First-principles data

PET-OMat-S (machine-learned potential) run on cubic Ga2Ca (space group Fd-3m) finished: volume per atom = 21.3 Å^3/atom